compound, space group, system, theory, ²⁷Al nuclear quadrupole coupling constant (NQCC) [MHz], site spin magnetisation (Voronoi-cell integration) [electrons]
theta-Al2O3, C2/m, "vacancy of Al next to a vacancy of O, charge -2, spin 1/2, on the Al site with 4 O at a mean 1.77 Å and the O site with 3 Al at a mean 1.83 Å, about Cs symmetry, nucleus: Al with 6 O at 1.81 to 2.08 Å, part of the defect, 7.56 Å from the atom with the most spin", r2SCAN on HSE06 geometries, -11.6, 0.000
wurtzite aluminum nitride, P6₃mc, "Mg replacing Al next to O replacing N, charge +1, spin 1/2, about Cs symmetry, nucleus: Al with 4 N at 1.89 Å, 2.89 Å from the atom with the most spin", PBEsol on HSE06 geometries, 1.29, -0.002